Bi5Sb3O14 (P-1, No. 2) was studied in TPSS (remark: doubtful: it includes the strain energy of another functional's geometry), where its energy of mixing from Bi4O7 and Sb4O7 in the P-1 structure equals -39.95 meV/atom.